Simulation summary

Calculations on an O atom (bonded to 1 In, 1 Ga and 1 Zn; 3.40 Å from the defect) at an O vacancy holding one H (charge -1; as H on metal; the missing O was bonded to 2 In, 1 Ga and 1 Zn; nearest metals Zn at 1.6 Å, In at 2.0 Å, In at 2.7 Å, Ga at 3.3 Å and Zn at 3.4 Å) in amorphous InGaZnO4 of low density (5.53 g/cm³) with HSE06 on r2SCAN geometries (remark: such values missed their lab check; a learned potential made the glass; metals trap two of the electrons, and in HSE06 such forms are almost never as stable as charge +1; includes a lasting rearrangement of the glass) yield a ¹⁷O quadrupole coupling constant (C_Q) of -2.95 MHz.